the gas-phase dissociative ionization e⁻ + MeCH=NH → HCNH⁺ + CH3 + 2 e⁻ (parent molecule: ethanimine) was studied in r2SCAN-D4//ωB97X-D3(BJ), where its thermochemical threshold energy at 0 K equals 10.83 eV.